DFT results

Compound & Space group & System & Functional & Remark & Result \\
\hline
BaCrSb2 & I4/mmm & -0.75% uniaxial strain along [001] & GGA-PBEsol & - & density of states within about 0.2 eV of the Fermi energy 0.746 states/eV per atom; maximum local spin moment 3.004 μ_B; energy difference ΔE with respect to the unstrained lattice 0.246 meV per atom; uniaxial stress (tension positive) -0.294 GPa \\
Ru$_2$Co$_4$NiPt & P2/m & -3% isotropic strain within the (010) plane & GGA-PBE & doubtful & energy difference ΔE with respect to the unstrained lattice 28.71 meV per atom \\
SnHfO$_4$ & Pnc2 & - & HSEsol & - & calculated energy gap 4.69 eV \\
HfVN2 & P-6m2 & on the lattice of HfTiN2 & GGA-PBEsol & - & density of states within about 0.2 eV of the Fermi energy 0.622 states/eV per atom; Fermi velocity averaged over the Fermi surface 2.979 10⁵ m/s \\
Cd$_3$ZnTe$_2$Se$_2$ & Cmm2 & (010) biaxial strain, ε$_∥$ = +1%, ε$_⊥$ = 0 & PET-OMat-S (machine-learned potential) & - & energy difference ΔE with respect to the unstrained lattice 1.795 meV per atom; average in-plane normal stress (+ tensile, − compressive) 0.893 GPa \\
ReMoSe$_3$S & - & sheet & GGA-PBE & - & density of states within about 0.2 eV of the Fermi energy 0.450 states/eV per atom \\
Sr$_3$Co$_2$O$_5$Cl$_2$ & I4/mmm & - & revTPSS & - & density of states within about 0.4 eV of the Fermi energy 0.503 states/eV per atom; spin polarisation of the electronic states near the Fermi level -56.43 %; maximum local spin moment 1.558 μ_B \\
LaAl2ScO6 & P3m1 & - & LAK & - & directionally averaged hole effective mass (harmonic mean) 1.380 m0 \\
inverse Heusler Mn$_2$CoGe & F$\bar{4}$3m & ε = +1% along [001], all other strain components zero & GGA-PBEsol & doubtful & density of states within about 0.2 eV of the Fermi energy 0.839 states/eV per atom; Fermi velocity averaged over the Fermi surface 1.228 10⁵ m/s; spin polarisation of the electronic states near the Fermi level 96.58 %; maximum local spin moment 2.677 μ_B; energy difference ΔE with respect to the unstrained lattice 0.849 meV per atom; uniaxial stress (tension positive) 2.702 GPa \\
GaBP2 & P-6m2 & - & GGA-PBE & - & calculated energy gap 0.82 eV \\
Pb$_2$AsTaO$_6$ & Amm2 & uniaxially strained by +1% along [001] & PET-OMAD-S (machine-learned potential) & - & mean atomic volume 14.7 Å^3/atom \\
Ni$_2$InSn & Fm$\bar{3}$m & - & vdW-DF-cx & - & density of states within about 0.2 eV of the Fermi energy 0.319 states/eV per atom; Fermi velocity averaged over the Fermi surface 8.132 10⁵ m/s \\